Calculated properties

crystal & system & method & remark & distance from the vacant site to Sn (the 3 nearest Sn) [Å] & distance from the vacant site to O (the nearest O) [Å] \\
\hline
rutile SnO$_{2}$ & oxygen vacancies, charge +2 & HSE06 & a lower structure may have been missed; this charge state may not be the stable one & 2.29 & 2.48 \\